Computed values

Task: estimate the LDA result for monoclinic Nb2SnSe6 [No. 12] (remark: doubtful: it includes the strain energy of another functional's geometry).
Answer: enthalpy of formation -0.6 eV/atom

Measurements on Zr2Si (I4/mcm) find a formation enthalpy of -49.8 kcal/mol (298 K).
Q: What does HSE06 give for tetragonal Zr2Si (dizirconium silicide) [No. 140] (remark: doubtful: it includes the strain energy of another functional's geometry)?
A: The enthalpy of formation is -0.9 eV/atom.

Q: What does MACE-MPA-0 (machine-learned potential) give for trigonal Hf2WS5Te [No. 156] (remark: doubtful: it includes the strain energy of another functional's geometry)?
A: The enthalpy of formation is -1.0 eV/atom.

Q: What does rev-vdW-DF2 give for rhombohedral LaZnGeI [No. 166]?
A: The enthalpy of formation is -1.0 eV/atom.

Task: estimate the HSE06 result for trigonal GeSi4C5 [No. 156] (remark: doubtful: it includes the strain energy of another functional's geometry).
Answer: enthalpy of formation -0.2 eV/atom

Q: What does MS0 give for orthorhombic Mo5Ag3 [No. 35] (remark: doubtful: it includes the strain energy of another functional's geometry)?
A: The enthalpy of formation is 0.3 eV/atom.

Q: What does PBEsol give for rhombohedral KLiTlBi [No. 160]?
A: The enthalpy of formation is -0.3 eV/atom.

Task: estimate the r2SCAN result for rhombohedral Fe2IrB3 [No. 155].
Answer: enthalpy of formation 0.0 eV/atom

Task: estimate the PET-OMAD-S (machine-learned potential) result for Li8AgAuBr6 [Immm].
Answer: enthalpy of formation -1.2 eV/atom

Q: What does PET-OMat-S (machine-learned potential) give for tetragonal Nb4Ru5Al [No. 123]?
A: The enthalpy of formation is -0.3 eV/atom.

Task: estimate the r2SCAN+D3(BJ) result for hexagonal NbW3Se6Te2 [No. 187].
Answer: enthalpy of formation -0.5 eV/atom

Task: estimate the SOGGA result for CaAu4Sb2 [R-3m].
Answer: enthalpy of formation -0.3 eV/atom